Simulation summary

crystal  system  theory  remark  result
incoming Cl atom adsorbed on Rh(111) with 6.0 Cl per nm² already on the surface  1.01 nm² surface supercell  r2SCAN+rVV10//rev-vdW-DF2  the same calculation in rev-vdW-DF2 missed its lab check on clean surfaces; the slab's lower magnetic state isn't used  binding energy to the surface (negative if bound) -3.13 eV; E_ads − E_ads(clean surface), positive if weaker 0.68 eV
NH3 adsorbed on Cl-terminated Si(111), with one Cl on each top Si atom  0.87 intact molecules per nm²  ωB97M-V//r2SCAN+rVV10  not checked against measurements  ΔE_ads (negative means binding) -0.13 eV
Ge2H6 adsorbate on the (101) surface of α-cristobalite SiO2 with a single silanol coverage of 4.9 per nm²  0.61 intact molecules per nm²  RPBE-D3//r2SCAN+rVV10  the same calculation in r2SCAN+rVV10 missed its lab check  ΔE_ads (negative means binding) -0.31 eV
SiH(NMe2)3 adsorbed on hydroxylated monoclinic HfO2(-111), with 2.3 terminal OH, 2.3 bridging OH and 2.3 H2O per nm²  0.76 intact molecules per nm²  r2SCAN+rVV10  not checked against measurements  ΔE_ads (negative means binding) -0.99 eV
CHF3 on a-Al2O3 with 7.2 F per nm²  0.90 intact molecules per nm²  HSE06-D3//r2SCAN+rVV10  not checked against measurements; one small patch, and a learned potential made the glass; the surface is metastable, as it has a lower form  ΔE_ads (negative means binding) -0.61 eV
ZnEt2 adsorbed on bare W(110)  coverage 0.88 per nm², intact  RPA@PBEsol//r2SCAN+rVV10  not checked against measurements; the RPA's k-mesh may be too coarse; at best metastable, as a reacted form is lower in r2SCAN+rVV10  ΔE_ads (negative means binding) -1.61 eV
InMe3 adsorbed on bare β-Si3N4(0001)  0.67 intact molecules per nm²  rev-vdW-DF2//r2SCAN+rVV10  not checked against measurements; partly dissociated, with a bond stretched by over 18%; the surface is metastable, as it has a lower form; at best metastable, as a reacted form is lower in r2SCAN+rVV10  ΔE_ads (negative means binding) -2.95 eV
SiMeCl3 adsorbed on bare Cu(111)  1.14 intact molecules per nm²  vdW-DF2  the same calculation in r2SCAN+rVV10 missed its lab check; at best metastable, as a reacted form is lower in r2SCAN+rVV10  ΔE_ads (negative means binding) -0.38 eV